Computed values

transition-state theory on r2SCAN+rVV10 (no better than guessing on published processes) run on adsorbate-free Mo(110) against non-crystalline Si3N4 with 4.3 NH2 and 4.3 NH per square nanometre, initial uptake of MoCl5 after the inhibitor 1,3-dimethylimidazol-2-ylidene (100 Pa; a layer with a one-molecule gap in each cell wherever it stays), precursor partial pressure 10 Pa (remark: this method missed its lab check on sticking probabilities; first steps on ideal surfaces, not a film's selectivity; one patch of a glass that a learned potential made; the slab has a lower form; this approach missed its lab check on selectivity; uptake on Mo(110) may be too high; uptake on Si3N4 may be too high) finished: lg of the substrate-to-substrate uptake rate ratio, Mo(110) divided by Si3N4, T = 250 °C = 0.0, lg of the substrate-to-substrate uptake rate ratio, Mo(110) divided by Si3N4, T = 400 °C = 0.1, lg of the substrate-to-substrate uptake rate ratio, Mo(110) divided by Si3N4, T = 550 °C = 0.5